First-principles data

Compound, Symmetry, Case, Theory, Remark, Result, experimental value
Y2TaNbO8, P2, -, LDA, -, average volume per atom 12 Å^3/atom, -
CdZn3O4, Amm2, -, r2SCAN, -, hole eff. mass (directional harmonic avg.) 0.369 m_e, -
ZrBr3, P63/mcm, +1.6% biaxial strain in the (11-20) plane, optB88-vdW, -, E_strained − E_unstrained 2.834 meV atom⁻¹; ⟨σ_∥⟩ (tension positive) 0.818 GPa, -
TiSiC2, P63mc, at 8 GPa, WC, -, calculated E_g^dir 0.964 eV, -
YAg2B2C, I4/mmm, -, PET-OMat-S (machine-learned potential), -, c44 19.37 GPa; Hill-averaged Poisson ratio 0.403; longitudinal sound velocity v_l (polycrystalline) 4.920 km/s; polycrystalline shear wave velocity 1.980 km/s; elastic-constant Debye temperature T_D 278.1 K, -
W2Zr2SeTe7, Pm, with the lattice vectors of W2Mo2SeTe7, rev-vdW-DF2, -, "mean nearest-neighbour (NN) spacing 2.726 angstrom; ⟨d_NN⟩ (Zr site, 6-fold coordination) 2.822 angstrom", -
PdSn4, Ccce, with the lattice vectors of AuSn4, PBE, doubtful, density of states within about 0.2 eV of the Fermi energy 0.457 states/eV per atom, -
Cd5SSe4, R3m, +2% isotropic strain within the (001) plane, PBEsol, -, average electron effective mass 0.05 m_e, -
Fe4N, Pm-3m, on the lattice of V4N, WC, -, density of states within about 0.2 eV of the Fermi energy 0.964 states/eV per atom; spin polarisation of the electronic states near the Fermi level -68.44 %; maximum spin magnetic moment on a single atom 2.913 Bohr magnetons, "unstrained Fe4N (perovskite type, Pm-3m): ordered moment = 3 μB (for Fe, Fe(e) site)"
MgCuO2, P-6m2, +1% isotropic strain within the (0001) plane, PBEsol, -, density of states within about 0.2 eV of the Fermi energy 0.450 states/eV per atom; mean magnitude of the group velocity on the Fermi surface 2.809 10⁵ m/s; E_strained − E_unstrained 0.783 meV atom⁻¹, -
Rb5AuSe3, P-62m, -, PBE, without LO-TO splitting, highest-frequency Γ mode without LO–TO splitting 146 cm⁻¹, -
NbSi5C6, P3m1, +1.6% isotropic strain within the (0001) plane, PBE, -, density of states within about 0.4 eV of the Fermi energy 0.190 states/eV per atom, -
CuVOTe, P4/nmm, -, PBEsol, -, "mass density 7.055 g cm⁻³; mean nearest-neighbour (NN) spacing 2.307 angstrom; a 3.590 angstrom; lattice parameter c 9.427 angstrom; ⟨d_NN⟩ (V site, 4-fold coordination) 2.017 angstrom", -
Li2CdSiTe4, I-4, -, MACE-MPA-0 (machine-learned potential), -, average volume per atom 32 Å^3/atom, -
InAl, R-3m, -, PBEsol, -, a 3.156 angstrom; lattice parameter c 14.64 angstrom; mass density 5.593 g cm⁻³; mean nearest-neighbour (NN) spacing 3.046 angstrom; min. Al–1NN distance 3.046 angstrom; maximum first-shell bond length around aluminum 3.156 angstrom, -
ZrTaNbN3, Imm2, +2.4% isotropic strain within the (001) plane, LDA, -, average volume per atom 11 Å^3/atom, -